DFT results

## tetragonal SrBiS2F (P4/nmm, tetragonal)
SevenNet-l3i5+D3(BJ) (machine-learned potential) results
ΔE_f: -1.93 eV/atom

## tetragonal ordered Ba0.5Sr0.25Ca0.25NbO3 (I4/mmm, tetragonal)
DFT (PBEsol) results
ΔE_f: -2.93 eV/atom